Computed values

Task: estimate the DFT-r2SCAN result for Hf on Al's site next to a vacancy of O in θ-Al2O3 (space group C2/m) (in its lowest form at each charge) (remark: not checked against measurements).
Answer: relaxation volume ΔV_rel of the 0 charge state 6.5 Å3

Q: What does transition-state theory with Eckart tunneling on CCSD(T)//ωB97X-D3(BJ) give for the gas-phase ligand exchange MoO2I2 + SiCl4 → MoO2ClI + SiCl3I (remark: not checked against measurements; its basis overbinds saddles with such heavy atoms, so the barrier is probably too low)?
A: The log10 of the bimolecular rate constant in cm³/(molecule·s) at 100 °C (high-pressure limit) is -33.6, the log10 of the bimolecular rate constant in cm³/(molecule·s) at 200 °C (high-pressure limit) is -29.7, the log10 of the bimolecular rate constant in cm³/(molecule·s) at 300 °C (high-pressure limit) is -27.2 and the log10 of the bimolecular rate constant in cm³/(molecule·s) at 400 °C (high-pressure limit) is -25.3.

Task: estimate the r2SCAN with a full core hole result for an O atom (neighbours Ga at 1.92 Å (which has 3 O), In at 2.19 Å (6 O), In at 2.21 Å (5 O), In at 2.42 Å (6 O); 2.7 Å from the defect) at an O vacancy (charge 0; the missing O was bonded to 2 In and 2 Ga; nearest metals Ga at 1.6 Å, Ga at 1.7 Å, In at 2.6 Å, In at 2.8 Å and Ga at 3.4 Å) in a-InGaO (In:Ga = 2:1) (remark: such values missed their lab check; a learned potential made the glass; includes a lasting rearrangement of the glass).
Answer: O K-edge XANES onset shift (same atom, with defect minus without) -0.52 eV and ΔE_centroid (O K-edge XAS, relative to the same atom without the defect) 0.19 eV

Task: estimate the HSE06 ΔSCF on r2SCAN+rVV10 geometries result for a surface N atom (bonded to 3 Ga, and to W of the adsorbate; 0.2 Å above the adsorbate-free surface's top heavy atom) beside the adsorbed product of the step WF6 → WF5* + F* on clean GaN(10-10) (θ = 1.01 nm⁻²) (remark: its lab check passed, but had no case like this; the product may have lower forms).
Answer: N 1s BE (vs. E_vac of the adsorbate-free surface, one-point calibration to experiment) 402.94 eV and N 1s binding energy shift relative to the substrate peak 1.16 eV

Task: estimate the DFT-PBEsol result for the band of the skeletal bend at C bonded to three C and Ru (mixed with the skeletal bend at Ru bonded to five C and two Si; the lower in wavenumber of 2 such; one mode per cell) at the reacting site after the step Si-H* + Ru(EtCp)(dmpd) → Si-Ru(EtCp)* + Hdmpd (dmpd = 2,4-dimethylpentadienyl) on dimerized Si(100) slab (2×1 reconstruction, one terminal H per dimer atom) (supercell cross-section 1.2 nm²) (remark: not checked against measurements; the product may have lower forms).
Answer: IR intensity per cell with the field normal to the surface 0.1 km/mol

Task: estimate the optB88-vdW//rev-vdW-DF2 result for the reaction SiH3Cl* → SiH2Cl* + H* on Si-terminated NbSi2(10-12) precovered with 5.2 I per nm² (1.53 nm² cell) (remark: the same calculation in rev-vdW-DF2 missed its lab check on clean surfaces' barriers; the saddle has no imaginary mode on a rigid slab; the layer rearranges into a higher form than its reference, and a lower one may exist; getting through the layer probably has a higher barrier).
Answer: reaction barrier measured from the adsorbed reactant 0.30 eV, reverse reaction barrier with respect to separately adsorbed products 0.72 eV and transition-state energy relative to the gas-phase reactant -0.26 eV

Task: estimate the LAK with a full core hole on r2SCAN geometries result for an O atom (neighbours Ga at 1.92 Å (which has 5 O), Zn at 1.97 Å (3 O), In at 2.30 Å (5 O), In at 2.37 Å (6 O); 3.67 Å from the defect) at an O vacancy (charge +2; the missing O was bonded to 1 In, 1 Ga and 1 Zn; nearest metals Zn at 2.3 Å, Zn at 2.8 Å, Ga at 3.0 Å, Ga at 3.0 Å and In at 3.2 Å) in melt-quenched amorphous InGaZnO4 (quench rate 3 K/ps) (remark: such values missed their lab check; a learned potential made the glass).
Answer: O K-edge XANES onset shift (same atom, with defect minus without) 0.14 eV and ΔE_centroid (O K-edge XAS, relative to the same atom without the defect) -0.13 eV

Q: What does HSE06 on r2SCAN geometries give for an In atom (bonded to 6 O; 3.90 Å from the defect) at interstitial H (charge -1; as H on metal; nearest metals In at 1.8 Å, Ga at 1.9 Å, In at 2.5 Å, Zn at 2.6 Å and In at 3.2 Å) in amorphous phase of In-Ga-Zn-O with 2:3:1 cation stoichiometry (remark: such values missed their lab check, which had only other elements; a learned potential made the glass; usually not the lowest form at this charge)?
A: The ¹¹⁵In quadrupole coupling C_Q (eQV_zz/h) is 205 MHz.

Q: What does r2SCAN on HSE06 geometries give for Mn on Ga's site in beta-Ga2O3 (space group C2/m) (charge -1, spin 5/2, on the Ga site with 6 O at a mean 2.00 Å, about Cs symmetry, nucleus: Ga with 4 O at 1.80 to 1.87 Å, 3.37 Å from the atom with the most spin, mean of 2 alike) (remark: the isotropic part lacks core polarization; in a test radical the isotropic part was over 25% off the all-electron value)?
A: The ⁶⁹Ga isotropic hyperfine coupling is 12.8 MHz and the axial hyperfine coupling constant b of ⁶⁹Ga (with A∥ = a + 2b) is 0.48 MHz.

Q: What does DFT-r2SCAN give for Ar bound to the Mo vacancy in cubic Al1 Mo3 (space group Pm-3n, #223) (Ar coordinated by 6 Mo and 4 Al)?
A: The Ar Bader charge is -0.37 e and the Ar Bader volume is 14.7 Å3.

Task: estimate the r2SCAN+rVV10//rev-vdW-DF2 result for SiHI2 on the Ni-terminated (100) surface of δ-Ni2Si (axes b < a < c) bearing 5.7 CO species per nm² (cell cross-section 1.05 nm^2) (remark: the same calculation in rev-vdW-DF2 missed its lab check on clean surfaces; the layer rearranges into a higher form than its reference, and a lower one may exist).
Answer: formation energy referenced to gas-phase HI, SiH4 and H2 -3.42 eV

Q: What does r2SCAN+rVV10//rev-vdW-DF2 give for the reaction CHOH* → HCO* + H* on Ir(100) (remark: not checked against measurements)?
A: The energy of reaction with all species adsorbed separately is -0.69 eV.

Task: estimate the optB88-vdW//rev-vdW-DF2 result for the reaction SiClI* → SiI* + Cl* on Co/Si-terminated CoSi2(110) (remark: not checked against measurements).
Answer: energy of reaction with all species adsorbed separately -0.17 eV

Task: estimate the r2SCAN on r2SCAN+rVV10 geometries result for a surface Ge atom (bonded to H and 2 Ge, and to O of the adsorbate; level with the adsorbate-free surface's top heavy atom) beside reacted RuO4 (split into GeHO3Ru (with GeH from the slab, on Ge) and O (on Ge)) on Ge(100)-(2×1), with one H on each dimer atom (coverage 0.78 per nm²) (remark: other products may be lower).
Answer: ground-state QTAIM charge of Ge 0.93 e and net Bader charge of the core-ionized germanium atom, core-hole charge included 0.79 e

Q: What does optB88-vdW//rev-vdW-DF2 give for cleavage of hydrogen from surface-bound CH3CH2CHC, with CH3CHCHC and H both staying adsorbed, on Ni2Al3(10-11) terminated by aluminum (remark: the same calculation in rev-vdW-DF2 missed its lab check)?
A: The reaction barrier measured from the adsorbed reactant is 1.03 eV.

Q: What does PBEsol on rescaled r2SCAN geometries give for the Mn_Cu-F_i pair in tetragonal Al2 Cu1 (space group I4/mcm, #140) (θ-type cell of 96 sites, r = 3.31 Å, 1 common host neighbour, 2 Al around F) (remark: not checked against measurements; the functionals find different magnetic states)?
A: The E_bind (> 0 attractive, < 0 repulsive) is 0.002 eV.